Computed values

Task: estimate the DFT (PBEsol) result for F transport along the coincidence interface of Rh(111) with β-Si₃N₄(0001) (matched at 25:3 surface cells, rotated by 30°, Si3N4 strained by 2% and 2%) (remark: the same calculation in r2SCAN missed its lab check; an idealized interface; metastable, as the host can rebuild around the defect).
Answer: energy of the interstitial F above the most stable state of F there 0.00 eV